| Formula | Symmetry | Method | Result |
|---|---|---|---|
| Mg2Pd | Fd-3m | revTPSS | magnetic moment 0.00 μ_B/atom |
| Y4CI5 | C2/m | r²SCAN, from the optical spectrum | intraband plasma frequency 1.66 eV |